According to MACE-MPA-0 (machine-learned potential), TaMo₂Pt in P4₂/mmc, no. 131 has a formation energy from the elements of -0.23 eV/atom. According to HISS, CuPdSn₈ in C222, no. 21 has a density of states within about 0.2 eV of the Fermi energy of 0.330 states/eV per atom. According to DFT-HSE06, Al₇As₂Sb₅ in R3m, no. 160 (uniaxial strain ∥ [112̄0]: -1%) has a wavenumber of the lowest-lying optical phonon at the Brillouin zone centre (negative if imaginary) of 33.26 cm-1. At the DFT-r2SCAN level, Pt₃Rh in P6₃/mmc, no. 194 shows a ρ_calc of 19.04 g cm⁻³, an average nearest-neighbor distance of 2.713 Å, a unit-cell parameter a of 5.449 Å, a lattice constant c of 4.668 Å and a ⟨dNN⟩ (Pt site, 12-fold coordination) of 2.770 Å. At the r2SCAN+D4 level, Rb2K3LiO2Te in Pmm2 (remark: doubtful) shows a hole conductivity effective mass (directional harmonic mean) of 2.585 m0. According to SevenNet-0 (machine-learned potential), Pt₆Zn₂N in P4/mmm, no. 123 (remark: doubtful: it relaxed to a cell whose proportions differ from the given one's by over 8%) has a C44 of 15.51 GPa, a polycrystalline Poisson's ratio ν (Hill average) of 0.410, a longitudinal wave velocity of the polycrystalline aggregate of 4.512 km/s, an aggregate shear-wave velocity VS of 1.765 km/s and a θD from elastic constants of 246.8 K. According to rVV10, Zr₂SSeTe₂ in P3m1, no. 156 (in the Mo₂SSeTe₂ lattice) has a density of states within about 0.2 eV of the Fermi energy of 0.896 states/eV per atom. At the DFT-PBEsol level, ordered Al₁.₅In₀.₅S₃ in R3, no. 146 (in the Sc₃InS₆ lattice) (remark: doubtful) shows a relative permittivity εr (electronic contribution, averaged over directions) of 8.502 and a zero-frequency electronic refractive index (directional average) of 2.916. According to DFT-r2SCAN, InGeTe₂ in R3̄m, no. 166 has an atomic volume of 28.3 Å3/atom. At the r2SCAN+D3(BJ)-ATM level, MgCd₂Zn₃Se₆ in Cm, no. 8 shows a CBM effective mass of 0.13 m0. According to vdW-DF3-opt1, Na₂TeI₆ in P3̄1m, no. 162 has a formation energy from the elements of -0.97 eV/atom. At the DD-r2SCANH level, CdZn₄S₃Te₂ in Imm2, no. 44 shows a computed bandgap of 1.94 eV. At the DFT (LDA) level, AlB2P3 in P3m1 (at 2.5 GPa) shows a density of states within about 0.4 eV of the Fermi energy of 0.130 states/eV per atom. At the SG4 level, magnesium tin nitride in I4₁/amd, no. 141 (remark: doubtful) shows a hole conductivity effective mass (directional harmonic mean) of 0.870 m0. At the PET-OMat-S (machine-learned potential) level, PdCoO₂ delafossite ((101̄0) biaxial strain, ε = -1.6%) shows a wavenumber of the lowest-lying optical phonon at the Brillouin zone centre (negative if imaginary) of 155.7 cm-1. According to DFT-PBEsol, Sc₂SiSe in R3̄m, no. 166 has a ρ_calc of 4.136 g cm⁻³, an average nearest-neighbor distance of 2.686 Å, a unit-cell parameter a of 3.783 Å, a lattice constant c of 19.14 Å and a ⟨dNN⟩ (Si site, 6-fold coordination) of 2.667 Å. According to DFT-HSE06, Hf₄PtRh in P4/mmm, no. 123 has a computed bandgap of 0.00 eV. According to revTPSS, MnRh2Al3 in P4/mmm (+1.5% biaxial strain in the (001) plane, other dimensions held) has a net magnetization of 0.40 Bohr magnetons per atom. At the DFT-r2SCAN level, CuHg₂GaTe₄ in I4̄, no. 82 shows a wavenumber of the lowest-lying optical phonon at the Brillouin zone centre (negative if imaginary) of 27.40 cm-1 and a basal-plane (⊥ c) lattice thermal conductivity at T = 300 K of 1.478 W m⁻¹ K⁻¹. At the DFT-r2SCAN level, Nb₅Mo₃ in P4/mmm, no. 123 ((100) biaxial strain, ε = +1%) shows an atomic volume of 17.2 Å3/atom. At the PET-OMAD-S+D3(BJ) (machine-learned potential) level, ordered MgS₀.₅Se₀.₅ in R3̄m, no. 166 ((0001) biaxial strain, ε = +0.5%) shows an atomic volume of 18.2 Å3/atom. At the LAK level, Fr₂CsCuF₆ in Fm3̄m, no. 225 (in the Fr₂CsAgF₆ lattice) shows a highest spin magnetic moment among all atomic sites of 1.188 μ_B. At the DFT-PBEsol level, ordered Si₀.₅Sn₀.₅ in Pmna, no. 53 shows an atomic volume of 26.2 Å3/atom. According to GW (G₀W₀@HSE06), Cu₂CdGeTeSSe₂ in Cm, no. 8 has a computed bandgap of 0.80 eV.